Simulation summary

SiH2Cl adsorbed on the C6H6-precovered, Si-terminated C54-TiSi2(111) surface (1.7 C6H6/nm²), 1.82 nm² cell by optB88-vdW//rev-vdW-DF2 (remark: the same calculation in rev-vdW-DF2 missed its lab check on clean surfaces; the clean surface's cell may differ in width) => ΔE_ads relative to the clean surface (positive = weaker adsorption) -0.23 eV
MoO2Cl2 adsorbed on the silicon-terminated (112) face of tetragonal MoSi2 already covered with 4.8 chlorine atoms per square nanometer, 1.24 nm² cell by optB88-vdW//rev-vdW-DF2 (remark: the same calculation in rev-vdW-DF2 missed its lab check on clean surfaces; the surface itself rearranges; the layer rearranges into a higher form than its reference, and a lower one may exist; an adsorbed state may be short-lived) => ΔE_ads relative to the clean surface (positive = weaker adsorption) 0.82 eV
SiH3N(CH3)2 adsorbed on Si-terminated TaSi2(10-12) precovered with 7.9 Br per nm², 1.53 nm² cell by RPBE//rev-vdW-DF2 (remark: the same calculation in rev-vdW-DF2 missed its lab check on clean surfaces; the surface itself rearranges; an adsorbed state may be short-lived; it may split as it lands; the layer has a lower arrangement that the search missed; may include a further rebuilding of the surface; it binds differently on the clean surface) => ΔE_ads relative to the clean surface (positive = weaker adsorption) 0.71 eV
Ru(CO)4 adsorbed on Ru/Si-terminated CsCl-type RuSi(110) precovered with 14.4 Si per nm², 0.97 nm² cell by r²SCAN+rVV10//rev-vdW-DF2 (remark: the same calculation in rev-vdW-DF2 missed its lab check on clean surfaces; an adsorbed state may be short-lived; it may split as it lands) => ΔE_ads relative to the clean surface (positive = weaker adsorption) 1.28 eV
SiH2I adsorbed on Si-terminated CoSi2(111) with 3.4 EtCp groups per nm² adsorbed beforehand, 1.49 nm² cell by r²SCAN+rVV10//rev-vdW-DF2 (remark: the same calculation in rev-vdW-DF2 missed its lab check on clean surfaces; the layer rearranges into a higher form than its reference, and a lower one may exist; the layer has a lower arrangement that the search missed; the clean surface's cell may differ in width) => ΔE_ads relative to the clean surface (positive = weaker adsorption) 0.44 eV
NH2 adsorbed on Rh(211) precovered with 1.7 (Cp) per nm², 1.78 nm² cell by rev-vdW-DF2 (remark: this method missed its lab check on clean surfaces; the search may have missed a lower arrangement of the layer; the clean surface's cell may differ in width) => ΔE_ads relative to the clean surface (positive = weaker adsorption) 0.09 eV
N2O adsorbed on Ru(0001) precovered with 3.1 Me-amd per nm², 1.59 nm² cell, Me-amd: N,N'-dimethylacetamidinate by r²SCAN+rVV10//rev-vdW-DF2 (remark: the same calculation in rev-vdW-DF2 missed its lab check on clean surfaces; an adsorbed state may be short-lived; the clean surface's cell may differ in width) => ΔE_ads relative to the clean surface (positive = weaker adsorption) -0.03 eV
BH3 adsorbed on the Mo(110) surface with 2.3 preadsorbed Cp ligands per nm², 1.75 nm² cell by r²SCAN+rVV10//rev-vdW-DF2 (remark: the same calculation in rev-vdW-DF2 missed its lab check on clean surfaces; the clean surface's cell may differ in width) => ΔE_ads relative to the clean surface (positive = weaker adsorption) -0.21 eV